Simulation summary

alpha-Al₂O₃ in R3̄c, S replacing O, in its lowest form at each charge | HSE06 (remark: not checked against measurements) | lowest principal value of the elastic dipole (positive if it expands the crystal) (charge 0): 15.2 eV | middle principal value of the elastic dipole (positive if it expands the crystal) (charge 0): 21.2 eV | highest principal value of the elastic dipole (positive if it expands the crystal) (charge 0): 29.8 eV
IrSi in Pnma, Li migration by the interstitial mechanism, axes b < a < c | r2SCAN | Bader charge of Li (in the lowest state): 0.80 e | magnetic moment of Li (in the lowest state): 0 μB | relaxation volume (in the lowest state): 7.2 Å³ | shortest Li-Si distance (in the lowest state): 2.18 Å | shortest Li-Ir distance (in the lowest state): 2.42 Å
adsorbed Rh(CF₃C(O)CC(CF₃)O) on Rh(100) | rev-vdW-DF2 (remark: a bond is so stretched that an adsorbate may be little more than its pieces; a ligand is bound by another atom than usual) | shortest bond from adsorbate Rh to surface Rh: 2.46 Å | shortest bond from adsorbate O to surface Rh: 2.07 Å | shortest bond from adsorbate C to surface Rh: 2.00 Å | O-C bond length within the adsorbate: 1.35 Å | longest C-C bond length within the adsorbate: 1.53 Å | longest C-F bond length within the adsorbate: 1.39 Å
the gas-phase dissociation PH2(hmds) → PH2 + hmds, hmds: bis(trimethylsilyl)amido | PBE0-D3(BJ)//ωB97X-D3(BJ) (remark: not checked against measurements) | bond dissociation energy at 0 K: 3.28 eV
C-type (bixbyite) Y₂O₃(111) without adsorbates, C atom (in CH3O; bonded to 3 H and O) of reacted MeOH (split into CH3O (on Y) and H (on O)), coverage 0.52 per nm² | PBEsol ΔSCF on r2SCAN+rVV10 geometries (remark: its lab check passed, but had no case like this; other products may be lower) | core-level C 1s binding energy (from the vacuum level of the adsorbate-free surface, calibrated to one measured line): 291.20 eV
bare (0001)-oriented Ru, band of the bend of SiH bonded to three Ru (2 modes per cell) at the reacting site before the step SiH2* → SiH* + H* (earlier: SiH4 dissociates at its bond to H, then the fragment gives H to the face), 1.0 nm² cell | PBEsol (remark: not checked against measurements; one H had left the Si atom beforehand, which the equation doesn't show) | infrared intensity (per cell, field normal to the surface): 0.0 km/mol
clean (110) surface of GaAs, C atom (bonded to 3 H and N; C-N 1.45 Å; one of 6 alike) of intact adsorbed Sn(NMe2)4, coverage 0.74 per nm² | PBEsol ΔSCF on r2SCAN+rVV10 geometries (remark: its lab check passed, but had no case like this; partly dissociated, with a bond stretched by over 18%) | core-level C 1s binding energy (from the vacuum level of the adsorbate-free surface, calibrated to one measured line): 290.76 eV
InP, vacancy-Se pair (V_In–Se_P), charge -1, spin 1/2, about Cs symmetry, nucleus: In with 4 P at 2.53 to 2.60 Å, 6.39 Å from the atom with the most spin, mean of 2 alike | HSE06 (remark: the isotropic part lacks core polarization) | isotropic ¹¹⁵In hyperfine coupling a: 29.0 MHz | axial ¹¹⁵In hyperfine coupling b (A∥ = a + 2b): 3.38 MHz
rupture of the Si–N bond of Si(OSiH₃)₃-NHSiH₃ (a model cluster for silicon oxynitride) by a water molecule with the aid of NH₃ in aqueous solution, 3 further explicit waters, etchant at 1 mol/L, associative path | ωB97M-V/SMD//B3LYP-D4 (remark: this method missed its lab check; the change with temperature is unreliable; ωB97M-V's Si-N barriers are far below those from measured etch rates) | Gibbs energy barrier at 80 °C (largest rise from the reactants or any minimum reached first): 74.0 kJ/mol | log10 of the Eyring rate per bond in s⁻¹ (80 °C, 1 mol/L of etchant): 1.9
a-InGaZnO (In:Ga:Zn = 1:2:1), O atom (bonded to 2 In and 2 Ga; 2.37 Å from the defect) at an O vacancy with two H 2.2 and 4.7 Å away (charge +2; as one H on metal and a hydroxyl; the missing O was bonded to 2 In, 1 Ga and 1 Zn; the metals nearest to the vacant site are Zn at 2.0 Å, Ga at 2.1 Å, In at 2.5 Å, In at 2.9 Å and Ga at 3.2 Å) | LAK on r2SCAN geometries (remark: such values missed their lab check; a learned potential made the glass) | quadrupole coupling C_Q of ¹⁷O: -3.29 MHz
H-terminated Si(111), reaction GeCl2(g) + H* → GeHCl2* (insertion in a surface bond) at a surface Si atom, 1.15 nm² cell | transition-state theory on HSE06-D3(BJ)//r2SCAN+rVV10 (remark: not checked against measurements) | log10 of the rate constant of crossing the barrier in s⁻¹ (from the adsorbed state, 800 °C): 7.0 | log10 of the rate constant of crossing the barrier in s⁻¹ (from the adsorbed state, 1000 °C): 7.8
monoclinic HfO2(010) between Mo(110) electrodes, Hf atom (bonded to 6 O at 1.99 to 2.63 Å; bonded to the added O; 2.5 Å into the monoclinic HfO2(010) from the electrode's outer plane) at interstitial O (1.5 Å outside the electrode's outer plane) in a stack | r2SCAN ΔSCF (remark: atoms' shifts narrowly missed their lab check; one small model of the interface; a final state screened by an electron from the metal, up to 1 eV under the poorly screened one; the oxide's binding energies are probably too high) | difference of the Hf 4f binding energy from that of gaseous HfF4 (the solid's counted from the Fermi level, and the gas's from the vacuum level): -8.77 eV